Computed values

One H2 molecule in Y2Si2O7 in the amorphous state (at one cell's bottleneck, in a ring of 2 Y, 3 Si and 5 O atoms, centred 1.72 Å from the nearest atom of the undisturbed glass, closest contact H to O 2.18 Å) was studied in r2SCAN on r2SCAN+rVV10 geometries (remark: not checked against measurements; a learned potential made the glass), where its bottleneck energy of the easiest permeation path through the glass, relative to the permeant in vacuum equals 1.23 eV and its E_TS − E_min for diffusion (TS: highest point of the easiest path through the glass, min: lowest-energy site) equals 1.20 eV.
One H2O molecule in LaAlO3 in the amorphous state was studied in PBE0-D3(BJ) on r2SCAN+rVV10 geometries (remark: not checked against measurements; a learned potential made the glass; for the intact gas, which may also react with the glass; may be too low, as a cell with no path isn't counted; in some cells the gas reacts beyond the saddle, or one of the path's saddles is unconfirmed, so the barrier may be too low, or a lower path may be missing), where its barrier to permeation (highest point of the easiest path through the glass, relative to the free gas, median from one cell) equals 1.56 eV and its barrier to diffusion (highest point of the easiest path through the glass, relative to the lowest site, median from one cell) equals 2.68 eV.
Within PBE0-D3(BJ) on r2SCAN+rVV10 geometries, one Kr atom in Sc2O3 in the amorphous state (at one cell's bottleneck, in a ring of 5 Sc and 5 O atoms, centred 1.29 Å from the nearest atom of the undisturbed glass, closest contact Kr to O 2.54 Å) (remark: not checked against measurements; a learned potential made the glass; bonds of the glass change; a lower path may be missing) is found to have a bottleneck energy of the easiest permeation path through the glass, relative to the permeant in vacuum of 5.78 eV and an E_TS − E_min for diffusion (TS: highest point of the easiest path through the glass, min: lowest-energy site) of 3.00 eV.
Within r2SCAN on r2SCAN+rVV10 geometries, one N2 molecule in TiSi2O6 in the amorphous state (at one cell's bottleneck, in a ring of 3 Ti, 4 Si and 7 O atoms, centred 2.21 Å from the nearest atom of the undisturbed glass, closest contact N to O 2.49 Å) (remark: not checked against measurements; a learned potential made the glass) is found to have a bottleneck energy of the easiest permeation path through the glass, relative to the permeant in vacuum of 1.47 eV and an E_TS − E_min for diffusion (TS: highest point of the easiest path through the glass, min: lowest-energy site) of 1.40 eV.
Within r2SCAN on r2SCAN+rVV10 geometries, one triplet O2 molecule in borosilicate glass with a 4:15 molar ratio of boron to silicon (model composition Si30B8O72) (at one cell's bottleneck, in a ring of 8 Si, 2 B and 10 O atoms, centred 1.85 Å from the nearest atom of the undisturbed glass, closest contact O to O 2.44 Å) (remark: not checked against measurements; the glass is a bond-switching model; the search can miss sites where the gas takes an electron or reacts) is found to have a bottleneck energy of the easiest permeation path through the glass, relative to the permeant in vacuum of 1.02 eV and an E_TS − E_min for diffusion (TS: highest point of the easiest path through the glass, min: lowest-energy site) of 1.13 eV.
One Kr atom in SnO2 in the amorphous state was studied in r2SCAN+rVV10 (remark: not checked against measurements; a learned potential made the glass; in some cells a lower path may be missing, or what the saddle joins is unconfirmed, or one of the path's saddles is unconfirmed, so the barrier may be too low, or the top is approximate, as no saddle converged), where its gas permeation barrier, taken as the maximum insertion energy along the easiest path through the glass with respect to the free gas (median of 5 supercells) equals 5.97 eV, its ZPE-corrected permeation barrier (highest point on the lowest-barrier path through the glass, relative to the free gas, median of 5 cells) equals 5.99 eV, its 5-cell median of the bottleneck energy on the easiest diffusion path through the glass, relative to the most stable site equals 3.55 eV and its diffusion barrier including zero-point energy, from the lowest-energy site to the top of the easiest path through the glass (median over 5 cells) equals 3.55 eV.
Within r2SCAN on r2SCAN+rVV10 geometries, one Kr atom in Ta2O5 in the amorphous state (remark: not checked against measurements; a learned potential made the glass; in some cells one of the path's saddles is unconfirmed, so the barrier may be too low, or the energy may include a settling of the glass) is found to have a gas permeation barrier, taken as the maximum insertion energy along the easiest path through the glass with respect to the free gas (median of 5 supercells) of 4.08 eV and a 5-cell median of the bottleneck energy on the easiest diffusion path through the glass, relative to the most stable site of 3.21 eV.
One HF molecule in GeSe2 in the amorphous state (at one cell's bottleneck, in a ring of 13 Ge and 13 Se atoms, centred 2.9 Å from the nearest atom of the undisturbed glass, closest contact H to Se 2.40 Å) was studied in r2SCAN on r2SCAN+rVV10 geometries (remark: not checked against measurements; a learned potential made the glass), where its bottleneck energy of the easiest permeation path through the glass, relative to the permeant in vacuum equals -0.07 eV and its E_TS − E_min for diffusion (TS: highest point of the easiest path through the glass, min: lowest-energy site) equals 0.40 eV.
Within r2SCAN on r2SCAN+rVV10 geometries, one Xe atom in amorphous GeS2 (remark: not checked against measurements; a learned potential made the glass; in some cells the barrier is only a lower bound for its path, or the top is approximate, as no saddle converged) is found to have a gas permeation barrier, taken as the maximum insertion energy along the easiest path through the glass with respect to the free gas (median of 5 supercells) of 1.27 eV and a 5-cell median of the bottleneck energy on the easiest diffusion path through the glass, relative to the most stable site of 1.08 eV.
Within r2SCAN+rVV10, one triplet O2 molecule in MgSiO3 in the amorphous state (remark: not checked against measurements; a learned potential made the glass; the search can miss sites where the gas takes an electron or reacts; in some cells a lower path may be missing, or counted from a lower form of the glass, or the gas is partly an ion, which semilocal DFT favours) is found to have a gas permeation barrier, taken as the maximum insertion energy along the easiest path through the glass with respect to the free gas (median of 5 supercells) of 2.62 eV, a ZPE-corrected permeation barrier (highest point on the lowest-barrier path through the glass, relative to the free gas, median of 5 cells) of 2.67 eV, a 5-cell median of the bottleneck energy on the easiest diffusion path through the glass, relative to the most stable site of 2.35 eV and a diffusion barrier including zero-point energy, from the lowest-energy site to the top of the easiest path through the glass (median over 5 cells) of 2.38 eV.
Within rev-vdW-DF2 on r2SCAN+rVV10 geometries, one Ar atom in InGaZnO4 in the amorphous state (remark: not checked against measurements; a learned potential made the glass; in some cells the gas only turns or shifts at the saddle, or the barrier is only a lower bound for its path, or a lower path may be missing, or the top is approximate, as no saddle converged, or one of the path's saddles is unconfirmed, so the barrier may be too low) is found to have a gas permeation barrier, taken as the maximum insertion energy along the easiest path through the glass with respect to the free gas (median of 5 supercells) of 4.26 eV and a 5-cell median of the bottleneck energy on the easiest diffusion path through the glass, relative to the most stable site of 2.59 eV.
One N2 molecule in amorphous Si44O66 cell representing SiOₓ at x = 1.5 (at one cell's bottleneck, in a ring of 10 Si and 9 O atoms, centred 2.48 Å from the nearest atom of the undisturbed glass, closest contact N to O 2.71 Å) was studied in r2SCAN+rVV10 (remark: not checked against measurements; the glass is a bond-switching model), where its bottleneck energy of the easiest permeation path through the glass, relative to the permeant in vacuum equals 0.14 eV, its E_TS − E_min for diffusion (TS: highest point of the easiest path through the glass, min: lowest-energy site) equals 0.41 eV and its ΔZPE (permeation barrier) equals 0.04 eV.